Simulation summary

With PBE+D3(BJ), we obtain for CdO [#225] (remark: doubtful) a density of states within about 0.4 eV of the Fermi energy of 0.049 states/eV per atom.
With r2SCAN meta-GGA, we obtain for TaNb3S8 [#65] a density of states within about 0.4 eV of the Fermi energy of 0.528 states/eV per atom.
Calculations on a neutral tungsten-site vacancy in Hf2WTiC4 [#12] (32-atom cell) with r2SCAN meta-GGA yield a density of states within about 0.4 eV of the Fermi energy of 0.228 states/eV per atom.
Calculations on TaNb3 [Fm-3m] with r2SCAN meta-GGA yield a density of states within about 0.4 eV of the Fermi energy of 1.332 states/eV per atom.
Calculations on Sn substituting for Al in MgAl [R-3m] (1 in 16) with DFT (PBE) yield a density of states within about 0.4 eV of the Fermi energy of 0.439 states/eV per atom.
Calculations on boron-site phosphorus in Nb3B2 [#127] (1 in 12) with DFT (PBEsol) yield a density of states within about 0.4 eV of the Fermi energy of 0.303 states/eV per atom.
With DFT (PBE), we obtain for Li substituting for Zn in Ag6ZnSi [Pmm2] (1 in 4) a density of states within about 0.4 eV of the Fermi energy of 0.285 states/eV per atom.
Calculations on neutral copper on the molybdenum site (next to 12 Al) in Mo2CuAl5 [#123] (32-atom cell) with PW91 yield a density of states within about 0.4 eV of the Fermi energy of 0.227 states/eV per atom.
Calculations on titanium-site zirconium (site 2 of 2) in HfTi3N4 [#65] (under +1% of biaxial strain in the (001) plane ({110} on the underlying cubic axes), 16.7% Zr) with DFT (PBEsol) yield a density of states within about 0.4 eV of the Fermi energy of 0.399 states/eV per atom.
With DFT (PBEsol), we obtain for Zn substituting for Ag (site 3 of 3) in Ag3Sb [Pmm2] (4.17% Zn) a density of states within about 0.4 eV of the Fermi energy of 0.276 states/eV per atom.
With DFT (PBEsol), we obtain for Zr10Al6O [#162] a density of states within about 0.4 eV of the Fermi energy of 0.882 states/eV per atom.
With DFT (PBEsol), we obtain for phosphorus-site sulfur in Pd3P [#62] (1 in 8) a density of states within about 0.4 eV of the Fermi energy of 0.391 states/eV per atom.
With DFT (PBE), we obtain for phosphorus-site sulfur in SrCuP [#194] (1 in 8) (remark: doubtful) a density of states within about 0.4 eV of the Fermi energy of 0.225 states/eV per atom.
With AM05, we obtain for Cu3Sn2Bi [P-3m1] a density of states within about 0.4 eV of the Fermi energy of 0.400 states/eV per atom.
With DFT (PBEsol), we obtain for Ru substituting for Os in A15 Mo3Os [Pm-3n] (1 in 8) a density of states within about 0.4 eV of the Fermi energy of 0.968 states/eV per atom.
With r2SCAN meta-GGA, we obtain for a neutral silver-site vacancy in AgAl [#59] (under -1.2% of biaxial strain in the (010) plane, 32-atom cell) a density of states within about 0.4 eV of the Fermi energy of 0.263 states/eV per atom.
With AM05, we obtain for carbon-site boron in Li2CSe3 [#193] (16.7% B) (remark: doubtful) a density of states within about 0.4 eV of the Fermi energy of 0.209 states/eV per atom.
Calculations on a neutral nitrogen-site vacancy (next to 2 In and 4 Y) in YScIn2N4 [#123] (32-atom cell) with DFT (PBE) (remark: doubtful) yield a density of states within about 0.4 eV of the Fermi energy of 0.092 states/eV per atom.
Calculations on a neutral carbon-site vacancy in ZrNbCN [#123] (32-atom cell) with DFT (PBE) yield a density of states within about 0.4 eV of the Fermi energy of 0.393 states/eV per atom.
With r2SCAN meta-GGA, we obtain for rhenium-site iron in Re2B [#140] (1 in 16) a density of states within about 0.4 eV of the Fermi energy of 0.505 states/eV per atom.
Calculations on Sn substituting for Al (next to 2 Co and 6 Ru) in RuCoAl2 [R-3m] (25% Sn) with r²SCAN+rVV10 yield a density of states within about 0.4 eV of the Fermi energy of 0.237 states/eV per atom.
Calculations on indium-site cadmium (next to 10 In and 2 Sn) in In3Sn [#65] (1 in 24) with DFT (PBE) (remark: doubtful) yield a density of states within about 0.4 eV of the Fermi energy of 0.449 states/eV per atom.
Calculations on HfMoCN [#143] with r2SCAN meta-GGA yield a density of states within about 0.4 eV of the Fermi energy of 0.286 states/eV per atom.
Calculations on a neutral Y vacancy in Pt2Y [Fd-3m] (24-atom cell) with DFT-LDA (remark: doubtful) yield a density of states within about 0.4 eV of the Fermi energy of 0.630 states/eV per atom.